LAK on r²SCAN geometries gives an O atom (bonded to 2 Ga and 2 Zn; 3.66 Å from the defect) at an O vacancy (charge 0; the missing O was bonded to 1 Ga and 3 Zn; nearest metals Zn at 1.5 Å, Ga at 2.2 Å, Zn at 2.4 Å, Zn at 2.6 Å and Ga at 3.1 Å) in In-Ga-Zn oxide (amorphous, 1:3:6 metal atomic ratio) (remark: such values missed their lab check; a learned potential made the glass; it may ionize in a larger cell) an oxygen-17 quadrupolar coupling C_Q of 3.56 MHz.

r2SCAN gives an O atom (bonded to 4 In; 3.42 Å from the defect) at an O vacancy holding two H (charge +2; as one H on metal and a hydroxyl; the missing O was bonded to 2 In and 1 Zn; nearest metals Zn at 1.8 Å, In at 2.2 Å, In at 2.5 Å, In at 3.4 Å and In at 3.4 Å) in a-In-Zn-O (cation ratio In:Zn = 5:1) (remark: such values missed their lab check; a learned potential made the glass; the sign means little, as η is near 1) an oxygen-17 quadrupolar coupling C_Q of 1.58 MHz and an EFG asymmetry parameter η of 0.90.

HSE06 on r²SCAN geometries predicts that an O atom (of a hydroxyl; neighbours Zn at 1.91 Å (which has 4 O), In at 2.16 Å (5 O), In at 2.17 Å (6 O); H at 1.073 Å; 1.07 Å from the defect) at interstitial H (charge +1; as a hydroxyl; nearest metals Zn at 2.4 Å, Zn at 2.5 Å, In at 2.6 Å, In at 2.7 Å and In at 2.7 Å) in a-In-Zn-O (cation ratio In:Zn = 1:3) (remark: such values missed their lab check; a learned potential made the glass) has an oxygen-17 quadrupolar coupling C_Q of 2.17 MHz and an EFG asymmetry parameter η of 0.17.

LAK on r²SCAN geometries gives an O atom (bonded to 1 Ga and 2 Zn; 2.61 Å from the defect) at interstitial H (charge +1; as a hydroxyl; nearest metals Ga at 2.4 Å, Ga at 2.5 Å, Ga at 2.6 Å, Zn at 2.9 Å and Zn at 3.1 Å) in a-Ga-Zn-O (cation ratio Ga:Zn = 1:1) (remark: such values missed their lab check; a learned potential made the glass; includes a lasting rearrangement of the glass; the sign means little, as η is near 1) an oxygen-17 quadrupolar coupling C_Q of -4.47 MHz.

r2SCAN predicts that an O atom (bonded to 3 In and 1 Ga; 3.87 Å from the defect) at an O vacancy (charge 0; the missing O was bonded to 3 In; nearest metals In at 1.5 Å, In at 2.2 Å, In at 2.6 Å, In at 3.5 Å and Zn at 3.5 Å) in In-Ga-Zn oxide (amorphous, 5:1:6 metal atomic ratio) (remark: such values missed their lab check; a learned potential made the glass; includes a lasting rearrangement of the glass; the sign means little, as η is near 1) has an oxygen-17 quadrupolar coupling C_Q of 1.85 MHz and an EFG asymmetry parameter η of 0.94.

HSE06 on r²SCAN geometries gives an O atom (bonded to 2 In and 1 Ga; 3.76 Å from the defect) at interstitial H (charge -1; as H on metal; nearest metals In at 1.8 Å, In at 3.0 Å, Ga at 3.1 Å, Ga at 3.2 Å and Ga at 3.2 Å) in In-Ga-Zn oxide (amorphous, 1:4:1 metal atomic ratio) (remark: such values missed their lab check; a learned potential made the glass; usually not the lowest form at this charge; includes a lasting rearrangement of the glass) an oxygen-17 quadrupolar coupling C_Q of 4.65 MHz.

HSE06 on r²SCAN geometries predicts that an O atom (bonded to 2 In and 2 Zn; to 2 In and 1 Zn without the defect; 2.63 Å from the defect) at an O vacancy holding one H (charge -1; as H on metal; the missing O was bonded to 2 In and 2 Zn; nearest metals Zn at 1.7 Å, In at 2.2 Å, Zn at 2.3 Å, In at 2.6 Å and Zn at 3.7 Å) in In-Ga-Zn oxide (amorphous, 3:1:1 metal atomic ratio) (remark: such values missed their lab check; a learned potential made the glass; it may ionize in a larger cell; metals trap two of the electrons, and in HSE06 such forms are almost never as stable as charge +1) has an oxygen-17 quadrupolar coupling C_Q of 2.86 MHz.

r2SCAN predicts that an O atom (bonded to 2 In and 2 Zn; 3.16 Å from the defect) at an O vacancy (charge +2; the missing O was bonded to 4 In; nearest metals In at 1.7 Å, In at 2.5 Å, In at 2.7 Å, In at 2.7 Å and Zn at 3.5 Å) in a-In-Zn-O (cation ratio In:Zn = 1:1) (remark: such values missed their lab check; a learned potential made the glass; the structure isn't a minimum in HSE06) has an oxygen-17 quadrupolar coupling C_Q of 2.86 MHz and an EFG asymmetry parameter η of 0.76.

r2SCAN gives an O atom (bonded to 3 Ga; 3.68 Å from the defect) at an O vacancy with one H 3.9 Å away (charge -1; as H on metal; the missing O was bonded to 2 Ga and 1 Zn; the metals nearest to the vacant site are Zn at 1.2 Å, Ga at 1.8 Å, Ga at 2.2 Å, Zn at 3.1 Å and Zn at 3.6 Å) in amorphous In-Ga-Zn oxide (In:Ga:Zn = 1:3:2) (remark: such values missed their lab check; a learned potential made the glass; metals trap two of the electrons, and in HSE06 such forms are almost never as stable as charge +1; includes a lasting rearrangement of the glass) an oxygen-17 quadrupolar coupling C_Q of 5.24 MHz and an EFG asymmetry parameter η of 0.27.

HSE06 on r²SCAN geometries predicts that an O atom (bonded to 1 In, 1 Ga and 1 Zn; 3.26 Å from the defect) at an O vacancy with one H 3.9 Å away (charge -1; as H on metal; the missing O was bonded to 1 In and 2 Ga; the metals nearest to the vacant site are In at 1.4 Å, Ga at 1.7 Å, Zn at 2.2 Å, Ga at 2.8 Å and Zn at 3.6 Å) in amorphous In-Ga-Zn oxide (In:Ga:Zn = 1:2:1) (remark: such values missed their lab check; a learned potential made the glass; metals trap two of the electrons, and in HSE06 such forms are almost never as stable as charge +1) has an oxygen-17 quadrupolar coupling C_Q of -3.77 MHz.

LAK on r²SCAN geometries predicts that an O atom (bonded to 3 Ga at 1.82 to 1.96 Å) in Ga₂O₃ in the amorphous phase (defect-free, quenched sample 8) (remark: such values missed their lab check; a learned potential made the glass) has an oxygen-17 quadrupolar coupling C_Q of 4.51 MHz.

r2SCAN predicts that an O atom (bonded to 3 In; 4.00 Å from the defect) at interstitial H (charge +1; as a hydroxyl; nearest metals Ga at 2.4 Å, In at 2.6 Å, In at 2.7 Å, In at 2.8 Å and In at 3.1 Å) in a-In-Ga-O (cation ratio In:Ga = 3:1) (remark: such values missed their lab check; a learned potential made the glass) has an oxygen-17 quadrupolar coupling C_Q of 6.72 MHz and an EFG asymmetry parameter η of 0.44.

LAK on r²SCAN geometries gives an O atom (of a hydroxyl; neighbours In at 2.24 Å (which has 5 O), In at 2.33 Å (6 O), In at 2.34 Å (6 O); H at 0.971 Å; 0.97 Å from the defect) at interstitial H (charge -1; as a hydroxyl; nearest metals In at 2.5 Å, In at 2.6 Å, In at 2.6 Å, In at 2.7 Å and In at 3.0 Å) in amorphous In2O3 (remark: such values missed their lab check; a learned potential made the glass; it may ionize in a larger cell; metals trap two of the electrons, and in HSE06 such forms are almost never as stable as charge +1; includes a lasting rearrangement of the glass) an oxygen-17 quadrupolar coupling C_Q of -5.75 MHz and an EFG asymmetry parameter η of 0.25.

LAK on r²SCAN geometries predicts that an O atom (bonded to 3 In at 2.04 to 2.05 Å) in amorphous In-Ga oxide (In:Ga = 2:1) (defect-free, quenched sample 7) (remark: such values missed their lab check; a learned potential made the glass) has an oxygen-17 quadrupolar coupling C_Q of 4.88 MHz.

HSE06 on r²SCAN geometries gives an O atom (bonded to 1 In, 1 Ga and 1 Zn; 2.52 Å from the defect) at an O vacancy holding one H (charge -1; as H on metal; the missing O was bonded to 2 Ga and 1 Zn; nearest metals Ga at 1.4 Å, Zn at 1.9 Å, Ga at 2.3 Å, Ga at 3.0 Å and Zn at 3.4 Å) in InGaZnO₄ in the amorphous phase (remark: such values missed their lab check; a learned potential made the glass; it may ionize in a larger cell; metals trap two of the electrons, and in HSE06 such forms are almost never as stable as charge +1) an oxygen-17 quadrupolar coupling C_Q of 4.76 MHz.

r²SCAN with semicore states predicts that an O atom (bonded to 1 Ga and 3 Zn at 1.89 to 2.11 Å) in In-Ga-Zn oxide (amorphous, 2:3:1 metal atomic ratio) (defect-free, quenched sample 6) (remark: such values missed their lab check; a learned potential made the glass) has an oxygen-17 quadrupolar coupling C_Q of 2.67 MHz.

r2SCAN gives an O atom (bonded to 4 Zn; 3.19 Å from the defect) at an O vacancy (charge 0; the missing O was bonded to 1 Ga and 2 Zn; nearest metals Ga at 1.5 Å, Zn at 1.5 Å, Zn at 1.9 Å, Ga at 3.0 Å and Zn at 3.3 Å) in amorphous Ga-Zn oxide (Ga:Zn = 1:2) (remark: such values missed their lab check; a learned potential made the glass) an oxygen-17 quadrupolar coupling C_Q of 0.47 MHz and an EFG asymmetry parameter η of 0.29.

r2SCAN gives an O atom (bonded to 3 Ga; 2.84 Å from the defect) at an O vacancy (charge +2; the missing O was bonded to 3 Ga; nearest metals Ga at 2.0 Å, Ga at 2.0 Å, Ga at 2.3 Å, Ga at 2.8 Å and Ga at 3.0 Å) in a-In-Ga-O (cation ratio In:Ga = 1:5) (remark: such values missed their lab check; a learned potential made the glass) an oxygen-17 quadrupolar coupling C_Q of 5.73 MHz and an EFG asymmetry parameter η of 0.18.

r²SCAN with semicore states gives an O atom (bonded to 2 Ga and 2 Zn at 1.85 to 2.13 Å) in amorphous Ga-Zn oxide (Ga:Zn = 5:1) (defect-free, quenched sample 6) (remark: such values missed their lab check; a learned potential made the glass) an oxygen-17 quadrupolar coupling C_Q of 3.66 MHz.

r2SCAN predicts that an O atom (bonded to 1 Ga and 2 Zn; 3.51 Å from the defect) at interstitial H (charge -1; as a hydroxyl; nearest metals Ga at 2.4 Å, Zn at 2.5 Å, Zn at 3.1 Å, Ga at 3.1 Å and Zn at 3.2 Å) in a-Ga-Zn-O (cation ratio Ga:Zn = 2:1) (remark: such values missed their lab check; a learned potential made the glass; it may ionize in a larger cell; metals trap two of the electrons) has an oxygen-17 quadrupolar coupling C_Q of -4.58 MHz and an EFG asymmetry parameter η of 0.55.

r2SCAN gives an O atom (bonded to 1 In and 3 Zn; 3.57 Å from the defect) at an O vacancy holding one H (charge -1; as H on metal; the missing O was bonded to 2 In and 1 Zn; nearest metals In at 1.7 Å, Zn at 1.8 Å, In at 2.6 Å, Zn at 2.8 Å and In at 3.0 Å) in a-In-Zn-O (cation ratio In:Zn = 1:5) (remark: such values missed their lab check; a learned potential made the glass; it may ionize in a larger cell; metals trap two of the electrons, and in HSE06 such forms are almost never as stable as charge +1) an oxygen-17 quadrupolar coupling C_Q of -3.23 MHz and an EFG asymmetry parameter η of 0.41.

HSE06 on r²SCAN geometries gives an O atom (bonded to 1 In and 3 Zn; 2.53 Å from the defect) at interstitial H (charge -1; as a hydroxyl; nearest metals Zn at 2.4 Å, In at 2.5 Å, Zn at 2.7 Å, In at 2.9 Å and In at 3.0 Å) in In-Ga-Zn oxide (amorphous, 2:1:2 metal atomic ratio) (remark: such values missed their lab check; a learned potential made the glass; it may ionize in a larger cell; metals trap two of the electrons, and in HSE06 such forms are almost never as stable as charge +1) an oxygen-17 quadrupolar coupling C_Q of -3.35 MHz.

r²SCAN with semicore states predicts that an O atom (bonded to 3 In and 1 Zn at 1.92 to 2.47 Å) in a-In-Zn-O (cation ratio In:Zn = 2:1) (defect-free, quenched sample 5) (remark: such values missed their lab check; a learned potential made the glass) has an oxygen-17 quadrupolar coupling C_Q of 1.15 MHz.

r2SCAN gives an O atom (bonded to 4 In; 3.77 Å from the defect) at an O vacancy with one H 2.5 Å away (charge -1; as H on metal; the missing O was bonded to 2 In and 1 Ga; the metals nearest to the vacant site are In at 1.4 Å, Ga at 1.6 Å, In at 2.2 Å, In at 3.2 Å and In at 3.5 Å) in In-Ga-Zn oxide (amorphous, 10:1:1 metal atomic ratio) (remark: such values missed their lab check; a learned potential made the glass; metals trap two of the electrons, and in HSE06 such forms are almost never as stable as charge +1) an oxygen-17 quadrupolar coupling C_Q of 1.06 MHz and an EFG asymmetry parameter η of 0.60.

LAK on r²SCAN geometries gives an O atom (neighbours Ga at 1.88 Å (which has 4 O), Ga at 1.98 Å (4 O), Zn at 2.10 Å (4 O), In at 2.18 Å (5 O); 2.41 Å from the defect) at an O vacancy holding one H (charge +1; as H on metal; the missing O was bonded to 2 In, 1 Ga and 1 Zn; nearest metals Ga at 1.6 Å, Zn at 2.1 Å, In at 2.4 Å, In at 2.5 Å and Ga at 3.2 Å) in In-Ga-Zn oxide (amorphous, 4:1:1 metal atomic ratio) (remark: such values missed their lab check; a learned potential made the glass) an oxygen-17 quadrupolar coupling C_Q of 1.74 MHz and an EFG asymmetry parameter η of 0.51.

HSE06 on r²SCAN geometries gives an O atom (bonded to 3 In and 1 Ga; 2.90 Å from the defect) at an O vacancy with one H 3.4 Å away (charge -1; as H on metal; the missing O was bonded to 3 In and 1 Zn; the metals nearest to the vacant site are Ga at 1.6 Å, In at 1.7 Å, In at 2.4 Å, Zn at 3.0 Å and In at 3.6 Å) in amorphous In-Ga-Zn oxide (In:Ga:Zn = 2:1:1) (remark: such values missed their lab check; a learned potential made the glass; metals trap two of the electrons, and in HSE06 such forms are almost never as stable as charge +1) an oxygen-17 quadrupolar coupling C_Q of 2.60 MHz.

LAK on r²SCAN geometries gives an O atom (bonded to 1 Ga and 3 Zn at 1.88 to 2.12 Å) in a-Ga-Zn-O (cation ratio Ga:Zn = 1:5) (defect-free, quenched sample 5) (remark: such values missed their lab check; a learned potential made the glass) an oxygen-17 quadrupolar coupling C_Q of 1.73 MHz.

r2SCAN gives an O atom (bonded to 1 In and 3 Zn; 2.85 Å from the defect) at an O vacancy (charge 0; the missing O was bonded to 2 In and 1 Zn; nearest metals Zn at 1.6 Å, In at 1.7 Å, In at 1.8 Å, In at 3.3 Å and Zn at 3.6 Å) in a-In-Zn-O (cation ratio In:Zn = 1:2) (remark: such values missed their lab check; a learned potential made the glass) an oxygen-17 quadrupolar coupling C_Q of -1.25 MHz and an EFG asymmetry parameter η of 0.80.

HSE06 on r²SCAN geometries predicts that an O atom (of a hydroxyl; neighbours Ga at 1.88 Å (which has 5 O), Ga at 1.88 Å (5 O); H at 0.977 Å; 0.98 Å from the defect) at interstitial H (charge -1; as a hydroxyl; nearest metals Ga at 2.4 Å, Ga at 2.4 Å, Ga at 2.5 Å, In at 2.6 Å and Ga at 3.1 Å) in a-In-Ga-O (cation ratio In:Ga = 1:2) (remark: such values missed their lab check; a learned potential made the glass; metals trap two of the electrons, and in HSE06 such forms are almost never as stable as charge +1; includes a lasting rearrangement of the glass) has an oxygen-17 quadrupolar coupling C_Q of 6.97 MHz and an EFG asymmetry parameter η of 0.75.

HSE06 on r²SCAN geometries gives an O atom (bonded to 1 In and 2 Ga; to 2 In and 2 Ga without the defect; 2.55 Å from the defect) at an O vacancy holding one H (charge +1; as H on metal; the missing O was bonded to 3 In and 1 Ga; nearest metals In at 2.0 Å, In at 2.1 Å, Ga at 2.4 Å, In at 2.6 Å and In at 3.8 Å) in a-In-Ga-O (cation ratio In:Ga = 1:1) (remark: such values missed their lab check; a learned potential made the glass) an oxygen-17 quadrupolar coupling C_Q of -3.69 MHz.